{"compound": "monoclinic Cr2GeO5", "space_group": "C2/c", "system": "(1 0 -1) slab", "method": "DFT-r2SCAN", "IP [eV]": 5.53}
{"compound": "trigonal InGa2Se3", "space_group": "P-31m", "system": "(0001) slab", "method": "r2SCAN+rVV10", "IP [eV]": 5.70}
{"compound": "Sc2GeO5", "space_group": "P-1", "system": "(010) surface", "method": "DFT-r2SCAN", "IP [eV]": 6.81}
{"compound": "hexagonal CaSe (calcium monoselenide)", "space_group": "P63/mmc", "system": "(10-10) slab", "method": "DFT-r2SCAN", "IP [eV]": 5.30}
{"compound": "orthorhombic praseodymium orthoaluminate", "system": "(1 2 1) slab", "method": "DFT-r2SCAN", "remark": "4f levels left out", "IP [eV]": 6.60}
{"compound": "tetragonal NaZr2N3", "space_group": "I4/mmm", "system": "(1 0 1) slab", "method": "DFT-r2SCAN", "IP [eV]": 3.97}
{"compound": "orthorhombic Mg3Se2S", "space_group": "Immm", "system": "(1 0 3) slab", "method": "r2SCAN+rVV10", "IP [eV]": 5.61}
{"compound": "PdIn14Ge6S28", "space_group": "P-1", "system": "(001) surface", "method": "DFT-r2SCAN", "IP [eV]": 5.46}
{"compound": "monoclinic InGa2Sb3", "space_group": "Cc", "system": "(0 1 0) slab", "method": "r2SCAN+rVV10", "IP [eV]": 4.68}
{"compound": "tetragonal ScTaO4 (scandium orthotantalate)", "space_group": "I41md", "system": "(1 0 0) slab", "method": "DFT-r2SCAN", "IP [eV]": 7.79}
{"compound": "tetragonal CsIn9As8Te2", "space_group": "I-4m2", "system": "(0 0 1) slab", "method": "DFT-r2SCAN", "IP [eV]": 1.83}
{"compound": "Ag2Al2O5", "space_group": "C2/m", "system": "(100) surface", "method": "DFT-r2SCAN", "IP [eV]": 6.23}